Simulation summary

harmonic transition-state theory on r²SCAN+rVV10//rev-vdW-DF2 predicts that the reaction Si2H6* → SiH3SiH2* + H* on Si-terminated tetragonal WSi2(112) precovered with 9.6 CO per nm² (1.24 nm² cell) (remark: the same calculation in rev-vdW-DF2 missed its lab check on clean surfaces' barriers; the layer has a lower arrangement that the search missed; the surface itself rearranges; counts from the reactant's rearranged layer; the search may have missed a lower arrangement of the layer; may include a further rebuilding of the surface; the layer is metastable) has a log10 of the reactive uptake coefficient at 300 °C, excluding site blocking by the layer of -18.5.